Relaxed structures from a DFT study of the gas-phase abstraction RhH(CO)4 + O → Rh(CO)4 + OH

They can include metastable forms and fragments. Learned potentials proposed many of the starting structures.

The products' complex (4 C, 1 H, 5 O and 1 Rh atoms, triplet), relaxed in ωB97X-D3(BJ):
11
pbc="F F F"
Rh 0.097 0.143 -0.044
C -0.693 -0.306 1.715
O -1.108 -0.623 2.724
C 0.356 -1.734 -0.617
O 0.512 -2.829 -0.878
C 2.087 0.532 0.615
O 3.137 0.807 0.919
C -1.851 0.222 -0.965
O -2.831 -0.357 -1.037
H -0.226 2.228 -1.481
O 0.519 1.917 -0.951

The reactants' complex (4 C, 1 H, 5 O and 1 Rh atoms, triplet), relaxed in ωB97X-D3(BJ):
11
pbc="F F F"
Rh -0.003 0.058 -0.045
C -0.619 -0.286 1.896
O -0.963 -0.434 2.961
C 0.424 -1.764 -0.563
O 0.687 -2.811 -0.913
C 2.074 0.7 0.489
O 2.934 1.362 0.168
C -2.016 0.163 -0.929
O -2.662 0.615 -1.741
H 0.464 0.407 -1.509
O -0.321 1.991 0.186
